Simulation summary

Crystal	Case	Functional	Remark	Result
rearranged form of fluorinated monoclinic HfO2(-111), with F, then modified (O replaced by 2 F: 1.5 per nm²)	recoil ejection of HfF5 from the surface, single trajectory, E$_{recoil}$ = 13.84 eV, HfF$_5$ with its bridging ligands kicked collectively along the outward normal, 2 Hf–O + 1 Hf–F + 5 F–Hf bonds to the surface, Hf depth 3.77 Å below the top atom, cell area 1.31 nm², 0 K, leaving fragment = kicked atoms + ligands still attached − any lost	r2SCAN molecular dynamics	may be off, as the trajectory didn't conserve energy well	fragment magnetic moment from atomic-sphere integration, t = 16.65 fs 0.00 Bohr magnetons; fragment magnetic moment from atomic-sphere integration, t = 36.7 fs 0.00 Bohr magnetons; fragment magnetic moment from atomic-sphere integration, t = 59.79 fs 0.00 Bohr magnetons; fragment magnetic moment from atomic-sphere integration, t = 86.22 fs 0.00 Bohr magnetons; fragment magnetic moment from atomic-sphere integration, t = 116.65 fs 0.00 Bohr magnetons; fragment magnetic moment from atomic-sphere integration, t = 142.63 fs 0.00 Bohr magnetons
F-doped ML MoS$_2$, 8.6 nm⁻² of F on S sites	recoil ejection of MoF from the surface, single trajectory, E$_{recoil}$ = 10.65 eV, MoF with its bridging ligands kicked collectively along the outward normal, 3 Mo–S + 2 Mo–F + 2 F–Mo bonds to the surface, Mo depth 1.90 Å below the top atom, cell area 1.40 nm², 0 K, leaving fragment = kicked atoms + ligands still attached − any lost	r2SCAN molecular dynamics	-	fragment magnetic moment from atomic-sphere integration, t = 140.5 fs 3.36 Bohr magnetons; fragment magnetic moment from atomic-sphere integration, t = 172.87 fs 3.42 Bohr magnetons; fragment magnetic moment from atomic-sphere integration, t = 215.37 fs 3.36 Bohr magnetons; fragment magnetic moment from atomic-sphere integration, t = 260.43 fs 3.29 Bohr magnetons